Calculated properties

A sheet of InS (-1.5% uniaxial strain in its plane, at right angles to a shortest lattice vector) was studied in LDA, where its ionization potential equals 6.6 eV.
Within GLLB-SC, InGaO3 in Cm (remark: doubtful) is found to have a hole mass (harmonic mean over directions) of 3.331 m_e.
Cd2AsI in P3m1 (+1.5% shear strain between [0001] and [1-100]) was studied in PET-OMAD-S+D3(BJ) (machine-learned potential), where its energy relative to the unstrained cell equals 0.013 meV/atom and its shear stress equals 0.007 GPa.
TiNiCuGa in P4mm was studied in MACE-MPA-0 (machine-learned potential), where its volume equals 13 Å³ per atom.
Within PBE+D3(BJ), TaWS4 in P-6m2 (+0.8% uniaxial strain along [11-20]) is found to have a density of states within about 0.2 eV of the Fermi level of 0.388 states/eV per atom, an energy relative to the unstrained cell of 0.677 meV/atom and a uniaxial stress, positive in tension of 1.638 GPa.
Within PET-OMat-S (machine-learned potential), Fe6PtNi5 in P4/mmm (+0.8% uniaxial strain along [110]) is found to have a volume of 12 Å³ per atom.
cubic strontium titanate (+1.5% uniaxial strain along [001], other dimensions held) was studied in r²SCAN, where its theoretical smallest direct gap equals 2.695 eV. When unstrained SrTiO3 (cubic perovskite, Pm-3m) is measured, the smallest direct gap is 3.75 eV.
Within PBEsol+D3, ordered GaAs0.25Sb0.75 in Amm2 is found to have an energy of formation of -0.2 eV per atom.